Simulation summary

Formula, Symmetry, System, Theory, Remark, Result
(100) PbSnTe₂ surface, "P4/mmm, no. 123", half a plane of PbTe termination above SnTe, r2SCAN+rVV10, -, outer atoms move out from slab middle (Pb) -0.24 Å; outer atoms move out from slab middle (Te) -0.12 Å
(010) La₃CS₂ surface, "Fddd, no. 70", La termination above LaCS₂, DFT (r2SCAN), -, surface energy 0.63 J/m²
CaGeO₃ perovskite, "Pnma, no. 62", "O monovacancy (VO), 8d site (0.21, 0.54, 0.71)", r2SCAN with HSE06 band edges, -, emission width at 300 K (hole capture at charge +1) 0.67 eV
HfSnSi₂O₇, "C2, no. 5", "O monovacancy (VO), Wyckoff site 4c, atomic coordinates 0.14, 0.19, 0.26", r2SCAN with HSE06 band edges, -, transition level above valence band (+2/0) 1.91 eV; transition level below conduction band (+2/0) 2.26 eV; transition level above valence band (0/-1) 2.48 eV; transition level below conduction band (0/-1) 1.68 eV; transition level above valence band (-1/-2) 3.85 eV; transition level below conduction band (-1/-2) 0.31 eV
Mg2OSe, Pmmn, O vacancy, DD-RSH-CAM, further charges may be stable, transition level above valence band (+2/+1) 1.59 eV; transition level below conduction band (+2/+1) 2.69 eV; transition level above valence band (+1/0) 2.15 eV; transition level below conduction band (+1/0) 2.12 eV
LaCuTeS, P21/c, Mg on Cu's site, hybrid DFT (HSE06), -, transition level above valence band (+1/0) 1.05 eV; transition level below conduction band (+1/0) 0.01 eV
Sr₂MgGe₂O₇, "P4̄2₁m, no. 113", "La on the Sr site (LaSr), growth conditions giving the lowest defect formation energy", r2SCAN with HSE06 band edges, -, formation energy with Fermi level in mid gap -0.75 eV
(101̄0) Mg₈ZnN₆ surface, "P6₃/mcm, no. 193", "Mg₃N₂ termination above Mg₂ZnN₂, from the bulk band edges", hybrid DFT (HSE06), -, ionization potential 4.74 eV
(110) cubic BaTiO₃ surface, -, "half a plane of O termination above BaTiO, from the bulk band edges", DFT (r2SCAN), -, ionization potential 6.20 eV
BaRh₂B₂, "I4/mmm, no. 139", "B vacancy (V_B) diffusion, path: the easiest", r2SCAN on a learned potential's paths, -, migration barrier 3.39 eV
(110) Zn₃BeO₄ surface, "Pmn2₁, no. 31", "BeO termination above ZnO, from the bulk band edges", DFT (r2SCAN), -, electron affinity 4.36 eV
Sr₂Ta₂O₇, "Cmcm, no. 63", -, DFT (r2SCAN), -, energy above hull 0.0 meV/atom; cohesive energy 6.91 eV/atom; density 6.99 g/cm³; formation energy with spin-orbit coupling -3.328 eV/atom
RhVTe₄, "Cm, no. 8", -, r2SCAN+rVV10, -, calculated band gap with spin-orbit coupling 0.00 eV
HgBeSe₂, "Pna2₁, no. 33", Se-on-Hg antisite (SeHg), r2SCAN with HSE06 band edges, -, unpaired electrons (charge +2) 0.00; unpaired electrons (charge +1) 1; unpaired electrons (charge 0) 0.00; unpaired electrons (charge -2) 0.00
Ca₀.₆₂₅Sr₀.₃₇₅SiO₃, "P1̄, no. 2", random solid solution, hybrid DFT (HSE06), -, calculated band gap 6.38 eV
Hf₇ZrO₁₆, "I4̄m2, no. 119", "hafnium–zirconium anti-site defect pair, charge: 0", DFT (r2SCAN), -, energy to exchange two nearby atoms 0.00 eV